Computed values

DFT-LDA predicts that the As_In^{0} defect in InAl3As3Sb (space group P3m1, trigonal) (32-atom supercell, referenced to the pure elements) (remark: doubtful: it includes the strain energy of another functional's geometry) has a defect formation enthalpy ΔHf of 1.5 eV.
HSE06 hybrid DFT predicts that a neutral Ag vacancy in Pd2AgSn (space group P4/mmm) (32-atom cell, from the pure elements) (remark: doubtful: it includes the strain energy of another functional's geometry) has a defect formation enthalpy ΔHf of 0.4 eV.
GGA-PBEsol gives the As_i^{0} defect in CsKZn2As2 (space group P-3m1, trigonal) (24-atom supercell, referenced to the pure elements) a defect formation enthalpy ΔHf of 1.5 eV.
PET-OMAD-S (machine-learned potential) gives the Vac_Ag^{0} defect in Ca3Ag2Zn (space group Cmmm, orthorhombic) (24-atom supercell, referenced to the pure elements) a defect formation enthalpy ΔHf of 0.8 eV.
r2SCAN+SOC predicts that the Vac_Ti^{0} defect in Ti2RuB2 (space group P4/mbm, tetragonal) (30-atom supercell, referenced to the pure elements) has a defect formation enthalpy ΔHf of 5.4 eV.
HSE06 hybrid DFT predicts that the As_Sb^{0} defect (site 3 of 5) in In7As2Sb5 (space group P1, triclinic) (42-atom supercell, referenced to the pure elements) (remark: doubtful: it includes the strain energy of another functional's geometry) has a defect formation enthalpy ΔHf of -0.1 eV.
mBEEF predicts that the Vac_Y^{0} defect (6-fold site) in Y3Si2 (space group P4/mbm, tetragonal) (supercell size: 30 atoms, chemical potential limit: Y-rich) (remark: doubtful: it includes the strain energy of another functional's geometry) has a defect formation enthalpy ΔHf of 2.6 eV.
HSE06 hybrid DFT predicts that the Vac_Sc^{0} defect in Sc2FePt (space group Fm-3m, cubic) (32-atom supercell, referenced to the pure elements) (remark: doubtful: it includes the strain energy of another functional's geometry) has a defect formation enthalpy ΔHf of 4.4 eV.
r2SCAN meta-GGA gives the Vac_Zn^{0} defect (site 4 of 4) in ordered ZnS0.25Te0.75 (space group R3m, rhombohedral) (32-atom supercell, referenced to the pure elements) (remark: doubtful) a defect formation enthalpy ΔHf of 2.6 eV.
GGA-PBEsol predicts that the Mg_Zn^{0} defect (site 4 of 4) in MgHgZn4S6 (space group P3m1, trigonal) (36-atom supercell, referenced to the pure elements) has a defect formation enthalpy ΔHf of -1.2 eV.
SevenNet-0 (machine-learned potential) gives the Vac_Ca^{0} defect in Ca2AuGa (space group P4/mmm, tetragonal) (32-atom supercell, referenced to the pure elements) a defect formation enthalpy ΔHf of 1.0 eV.
GGA-PBEsol gives the Va_V^{0} defect in ordered Hf0.5Zr0.5V2 (space group F-43m, cubic) (24-atom supercell, referenced to the pure elements) a defect formation enthalpy ΔHf of 2.0 eV.
MACE-MPA-0 (machine-learned potential) predicts that a neutral Te vacancy (site 1 of 2) in Mg4STe3 (space group Pmm2) (32-atom cell, from the pure elements) has a defect formation enthalpy ΔHf of 3.7 eV.
HSE06 hybrid DFT gives the Vac_Zr^{0} defect (site 1 of 2) in Zr2TiMo3N6 (space group P312, trigonal) (36-atom supercell, referenced to the pure elements) (remark: doubtful: it includes the strain energy of another functional's geometry) a defect formation enthalpy ΔHf of 3.4 eV.
r2SCAN meta-GGA predicts that the Vac_Rh^{0} defect in Mg2TiRh4In (space group P4/mmm, tetragonal) (32-atom supercell, referenced to the pure elements) has a defect formation enthalpy ΔHf of 1.9 eV.
WC predicts that a neutral Pb-on-Te antisite (site 2 of 4) in Pb3Sn3Se2Te4 (space group Cm) (36-atom cell, from the pure elements) (remark: doubtful: it includes the strain energy of another functional's geometry) has a defect formation enthalpy ΔHf of 1.8 eV.
r2SCAN meta-GGA predicts that the Vac_Y^{0} defect in MgYAu2 (space group P4/mmm, tetragonal) (32-atom supercell, referenced to the pure elements) has a defect formation enthalpy ΔHf of 1.9 eV.
HSE06 hybrid DFT gives a neutral Se vacancy in InSeS (space group P21/c) (24-atom cell, from the pure elements) (remark: doubtful: it includes the strain energy of another functional's geometry) a defect formation enthalpy ΔHf of 1.0 eV.
r2SCAN+rVV10 gives the Vac_Ni^{0} defect (site 3 of 7) in CoNi7Ge4 (space group Pm, monoclinic) (24-atom supercell, referenced to the pure elements) a defect formation enthalpy ΔHf of 0.5 eV.
r2SCAN meta-GGA predicts that the Vac_O^{0} defect in K2NiPbN6O12 (space group Fm-3, cubic) (44-atom supercell, referenced to the pure elements) has a defect formation enthalpy ΔHf of 2.4 eV.
rev-vdW-DF2 predicts that a neutral Sn vacancy (next to 3 S and 3 Se) in a sheet of Sn2PtS4Se2 (27-atom cell, from the pure elements) (remark: doubtful: it includes the strain energy of another functional's geometry) has a defect formation enthalpy ΔHf of 2.6 eV.
HSE06 hybrid DFT predicts that the N_i^{0} defect in La9In3C2 (space group P-3m1, trigonal) (28-atom supercell, referenced to the pure elements) (remark: doubtful: it includes the strain energy of another functional's geometry) has a defect formation enthalpy ΔHf of -3.2 eV.
PET-OMAD-S+D3(BJ) (machine-learned potential) predicts that a neutral In vacancy (site 5 of 5) in In5Al3PSb7 (space group Pm) (32-atom cell, from the pure elements) has a defect formation enthalpy ΔHf of 1.7 eV.
HSE06 hybrid DFT gives the Vac_Tl^{0} defect in KTlAu2Te2 (space group P-3m1, trigonal) (24-atom supercell, referenced to the pure elements) (remark: doubtful: it includes the strain energy of another functional's geometry) a defect formation enthalpy ΔHf of 0.9 eV.